crystal  system  theory  remark  result
gaseous IrMeCl3  name: trichloro(methyl)iridium  ωB97M-V//ωB97X-D3(BJ)  a ground state's spin is unsure  Ir 5d character of the excess-electron orbital in the relaxed anion 70 %; Cl 3p character of the excess-electron orbital in the relaxed anion 28 %; root-mean-square radius of the excess electron's orbital at the optimized anion geometry 1.7 Å
gaseous Ir(hfac)(C2H4)  name: (ethylene)(hexafluoroacetylacetonato)iridium  ωB97M-V//ωB97X-D3(BJ)  -  Ir 5d character of the excess-electron orbital in the relaxed anion 77 %; Ir 6s character of the excess-electron orbital in the relaxed anion 14 %; C 2p character of the excess-electron orbital in the relaxed anion 6 %; root-mean-square radius of the excess electron's orbital at the optimized anion geometry 1.4 Å
gaseous Ir(C5Me5)(C2H4)  name: (ethylene)(pentamethylcyclopentadienyl)iridium  ωB97M-V//ωB97X-D3(BJ)  -  Ir 5d character of the excess-electron orbital in the relaxed anion 52 %; C 2p character of the excess-electron orbital in the relaxed anion 33 %; H 1s character of the excess-electron orbital in the relaxed anion 8 %; root-mean-square radius of the excess electron's orbital at the optimized anion geometry 1.9 Å
gaseous IrCp(CNMe)  name: (cyclopentadienyl)(methyl isocyanide)iridium  ωB97M-V//ωB97X-D3(BJ)  -  Ir 5d character of the excess-electron orbital in the relaxed anion 40 %; C 2p character of the excess-electron orbital in the relaxed anion 30 %; Ir 6s character of the excess-electron orbital in the relaxed anion 16 %; N 2p character of the excess-electron orbital in the relaxed anion 8 %; proportion of the added electron's orbital lying outside the occupied shells of the free atoms at the optimized anion geometry 4 %; root-mean-square radius of the excess electron's orbital at the optimized anion geometry 2.0 Å
gaseous IrOBr2  name: dibromooxoiridium  ωB97M-V//ωB97X-D3(BJ)  -  Ir 5d character of the excess-electron orbital in the relaxed anion 49 %; O 2p character of the excess-electron orbital in the relaxed anion 25 %; Br 4p character of the excess-electron orbital in the relaxed anion 24 %; root-mean-square radius of the excess electron's orbital at the optimized anion geometry 1.8 Å
gaseous IrBr(CO)  name: bromo(carbonyl)iridium  ωB97M-V//ωB97X-D3(BJ)  -  Ir 5d character of the excess-electron orbital in the relaxed anion 49 %; Ir 6s character of the excess-electron orbital in the relaxed anion 47 %; root-mean-square radius of the excess electron's orbital at the optimized anion geometry 1.6 Å
gaseous Ir(NH2)3  name: triamidoiridium  ωB97M-V//ωB97X-D3(BJ)  -  Ir 5d character of the excess-electron orbital in the relaxed anion 55 %; N 2p character of the excess-electron orbital in the relaxed anion 21 %; N 2s character of the excess-electron orbital in the relaxed anion 9 %; Ir 6s character of the excess-electron orbital in the relaxed anion 8 %; proportion of the added electron's orbital lying outside the occupied shells of the free atoms at the optimized anion geometry 4 %; root-mean-square radius of the excess electron's orbital at the optimized anion geometry 1.7 Å
gaseous Ir(thd)  name: (2,2,6,6-tetramethyl-3,5-heptanedionato)iridium  ωB97M-V//ωB97X-D3(BJ)  a ground state's spin is unsure  Ir 5d character of the excess-electron orbital in the relaxed anion 60 %; Ir 6s character of the excess-electron orbital in the relaxed anion 19 %; O 2p character of the excess-electron orbital in the relaxed anion 10 %; proportion of the added electron's orbital lying outside the occupied shells of the free atoms at the optimized anion geometry 8 %; root-mean-square radius of the excess electron's orbital at the optimized anion geometry 1.6 Å
gaseous Ir(PF3)  name: (trifluorophosphine)iridium  ωB97M-V//ωB97X-D3(BJ)  a ground state's spin is unsure  Ir 5d character of the excess-electron orbital in the relaxed anion 98 %; root-mean-square radius of the excess electron's orbital at the optimized anion geometry 1.2 Å
gaseous IrMeCl2  name: dichloro(methyl)iridium  ωB97M-V//ωB97X-D3(BJ)  -  Ir 5d character of the excess-electron orbital in the relaxed anion 77 %; Cl 3p character of the excess-electron orbital in the relaxed anion 15 %; Ir 6s character of the excess-electron orbital in the relaxed anion 4 %; root-mean-square radius of the excess electron's orbital at the optimized anion geometry 1.6 Å